Task: estimate the PBE result for tungstia (Pbca) (+2% strain along the [001] axis, no transverse cell relaxation).
Answer: calculated smallest direct gap 1.317 eV
As measured, unstrained WO3 (P21/c) has a smallest direct gap of 3.5 eV (direct optical gap, photoelectrochemical).

Task: estimate the SevenNet-0 (machine-learned potential) result for WReO6 (P4/mmm) (+1.5% biaxial strain in the (001) plane).
Answer: energy relative to the unstrained cell 12.09 meV/atom and mean in-plane stress, positive in tension 8.950 GPa

Task: estimate the PBE result for Nb₂CN (Imm2) ((010) in-plane biaxial strain of -1.5%).
Answer: volume 10.9 Å³ per atom

Q: What does SCAN give for PbAl₂ZrO₆ (P4/mmm)?
A: The calculated band gap is 2.23 eV.

Q: What does PBE give for hexagonal cesium cadmium tribromide (uniaxial strain ∥ [0001]: +1%) (remark: doubtful)?
A: The hole mass (harmonic mean over directions) is 0.951 m_e.

Task: estimate the PBE result for a two-dimensional crystal of Ta₃Se₂S₄ (using the Mo₃Se₂S₄ cell parameters).
Answer: calculated band gap 0.00 eV

Task: estimate the PET-OMat-S (machine-learned potential) result for MoSiC₂ (P4̄m2).
Answer: formation energy 0.36 eV per atom

Task: estimate the PBEsol result for WTi3O8 (Cm) (-0.8% biaxial strain in the (001) plane).
Answer: volume 11.2 Å³ per atom

Q: What does HSE06@PBE give for Ge₅SnN₈ (I4̄)?
A: The calculated smallest direct gap is 3.003 eV.

Q: What does PBE give for CrFe₃O₆ (R3)?
A: The magnetic moment is 0.75 μB per atom.

Q: What does PBE give for elpasolite K₂NaFeF₆?
A: The magnetic moment is 0.50 μB per atom.

Q: What does PET-OMat-S (machine-learned potential) give for NbSiC₂ (P4̄m2)?
A: The elastic constant C44 is 30.95 GPa, the Poisson's ratio (Hill average) is 0.390, the longitudinal speed of sound in a polycrystal is 7.091 km/s, the transverse speed of sound in a polycrystal is 3.007 km/s and the elastic Debye temperature is 436.4 K.